Simulation summary

the reaction Ru(cyclo[CH2CHCHCHCHCH])(PhEt)* → Ru(PhEt)* + cyclo[CH2CHCHCHCHCH]* on Ru(0001) (PhEt: ethylbenzene) was studied in harmonic transition-state theory on rev-vdW-DF2 (remark: this method missed its lab check on barriers; the saddle has no imaginary mode on a rigid slab; the barrier may be far too high, as the path may not begin at the reactant's lowest pose; DFT didn't follow the whole path), where its log10 of the forward rate constant in s⁻¹ at 200 °C equals 2.0, its log10 of the forward rate constant in s⁻¹ at 300 °C equals 3.9, its log10 of the forward rate constant in s⁻¹ at 400 °C equals 5.3 and its log10 of the reverse reaction rate per site in s⁻¹ at unit coverages and 300 °C equals -3.0.

Within harmonic transition-state theory on r²SCAN+rVV10//rev-vdW-DF2, the CH<sub>3</sub>CH<sub>2</sub>C(O)CHCHCHCHCH + O → CH<sub>3</sub>CH<sub>2</sub>C(O)CHCHCCHCH + OH reaction with all species adsorbed on Mo(110) (remark: the same calculation in rev-vdW-DF2 missed its lab check on barriers) is found to have a base-10 logarithm of the per-site forward rate constant in s⁻¹ at 200 °C and unit coverages of -2.4, a base-10 logarithm of the per-site forward rate constant in s⁻¹ at 300 °C and unit coverages of 0.3, a base-10 logarithm of the per-site forward rate constant in s⁻¹ at 400 °C and unit coverages of 2.2 and a log10 of the reverse reaction rate per site in s⁻¹ at unit coverages and 300 °C of 5.6.

the reaction TaH3Cp2* → TaH3(Cp)* + (Cp)* on Si-terminated TaSi2(10-12) was studied in harmonic transition-state theory on rev-vdW-DF2 (remark: this method missed its lab check on barriers; it probably has a faster way to split; DFT didn't follow the whole path), where its log10 of the forward rate constant in s⁻¹ at 200 °C equals 4.0, its log10 of the forward rate constant in s⁻¹ at 300 °C equals 5.6, its log10 of the forward rate constant in s⁻¹ at 400 °C equals 6.7 and its log10 of the reactive sticking probability at 300 °C equals -0.5.

Within harmonic transition-state theory on rev-vdW-DF2, the CCHCHCHCCH<sub>2</sub>CH<sub>2</sub>CHO + O → CCHCHCHCCH<sub>2</sub>CH<sub>2</sub>CO + OH reaction with all species adsorbed on Rh(111) (remark: this method missed its lab check on barriers) is found to have a base-10 logarithm of the per-site forward rate constant in s⁻¹ at 200 °C and unit coverages of 4.6, a base-10 logarithm of the per-site forward rate constant in s⁻¹ at 300 °C and unit coverages of 6.2, a base-10 logarithm of the per-site forward rate constant in s⁻¹ at 400 °C and unit coverages of 7.3 and a log10 of the reverse reaction rate per site in s⁻¹ at unit coverages and 300 °C of 2.1.

the reaction Ir(acac)3* → Ir(CH3C(O)CC(CH3)O)(acac)2* + H* on Ir(111) (acac: acetylacetonate) was studied in harmonic transition-state theory on optB88-vdW//rev-vdW-DF2 (remark: the same calculation in rev-vdW-DF2 missed its lab check on barriers), where its log10 of the forward rate constant in s⁻¹ at 200 °C equals 8.8, its log10 of the forward rate constant in s⁻¹ at 300 °C equals 9.6, its log10 of the forward rate constant in s⁻¹ at 400 °C equals 10.2, its log10 of the reverse reaction rate per site in s⁻¹ at unit coverages and 300 °C equals 0.6 and its log10 of the reactive sticking probability at 300 °C equals 0.0.

Within harmonic transition-state theory on RPBE//rev-vdW-DF2, the reaction Ni(tmeda)Cl2* + SiH3* → Ni(tmeda)Cl* + SiH3Cl* on Ni-terminated δ-Ni2Si(100) (axes b < a < c) (tmeda: tetramethylethylenediamine) is found to have a base-10 logarithm of the per-site forward rate constant in s⁻¹ at 200 °C and unit coverages of -0.3, a base-10 logarithm of the per-site forward rate constant in s⁻¹ at 300 °C and unit coverages of 2.2, a base-10 logarithm of the per-site forward rate constant in s⁻¹ at 400 °C and unit coverages of 3.9 and a log10 of the reverse reaction rate per site in s⁻¹ at unit coverages and 300 °C of -3.1.

Within harmonic transition-state theory on RPBE//rev-vdW-DF2, the elementary step SiBrCl<sub>2</sub>* → SiBrCl* + Cl* over the silicon-terminated (021) facet of C49-phase TiSi<sub>2</sub> (axis convention a < c < b) (remark: the saddle has no imaginary mode on a rigid slab; the barrier may be too low, as DFT didn't follow the whole path) is found to have a log10 of the forward rate constant in s⁻¹ at 200 °C of 5.5, a log10 of the forward rate constant in s⁻¹ at 300 °C of 6.7, a log10 of the forward rate constant in s⁻¹ at 400 °C of 7.6 and a log10 of the reverse reaction rate per site in s⁻¹ at unit coverages and 300 °C of 2.4.

*Al(CH<sub>3</sub>)<sub>2</sub>ClI → *Al(CH<sub>3</sub>)<sub>2</sub>I + *Cl on the Al/Sc-terminated Al<sub>3</sub>Sc(111) facet was studied in harmonic transition-state theory on RPBE//rev-vdW-DF2, where its log10 of the forward rate constant in s⁻¹ at 200 °C equals 8.1, its log10 of the forward rate constant in s⁻¹ at 300 °C equals 8.8, its log10 of the forward rate constant in s⁻¹ at 400 °C equals 9.3 and its log10 of the reverse reaction rate per site in s⁻¹ at unit coverages and 300 °C equals 8.3.

Within harmonic transition-state theory on RPBE//rev-vdW-DF2, the Langmuir–Hinshelwood reaction between MoNF<sub>2</sub>* and H* giving MoNF* and HF* on Mo/N-terminated beta-Mo<sub>2</sub>N(001) is found to have a base-10 logarithm of the per-site forward rate constant in s⁻¹ at 200 °C and unit coverages of -3.8, a base-10 logarithm of the per-site forward rate constant in s⁻¹ at 300 °C and unit coverages of -0.6, a base-10 logarithm of the per-site forward rate constant in s⁻¹ at 400 °C and unit coverages of 1.6 and a log10 of the reverse reaction rate per site in s⁻¹ at unit coverages and 300 °C of 9.4.